Computed values

Within r2SCAN meta-GGA, tetragonal Ti3MnIr2 (#123) is found to have a states at the Fermi level of 0.75 per eV per atom. quadruple perovskite TmCu3Mn4O12 (#204) was studied in r2SCAN+U, where its states at the Fermi level equals 0.14 per eV per atom. tetragonal Y2TiMnSi2 (#115) was studied in r2SCAN meta-GGA, where its states at the Fermi level equals 0.44 per eV per atom. tetragonal Ac2PuN4 (#139) was studied in r2SCAN meta-GGA, where its states at the Fermi level equals 0.27 per eV per atom. orthorhombic LaFe2Ga3 (#63) was studied in r2SCAN meta-GGA, where its states at the Fermi level equals 0.48 per eV per atom. Within r2SCAN meta-GGA, Y6AgAl2 (Immm) is found to have a states at the Fermi level of 0.60 per eV per atom. Within r2SCAN meta-GGA, monoclinic TiTaMo (#8) is found to have a states at the Fermi level of 1.13 per eV per atom. rhombohedral Cu4SbP10 (#160) was studied in r2SCAN meta-GGA, where its states at the Fermi level equals 0.20 per eV per atom.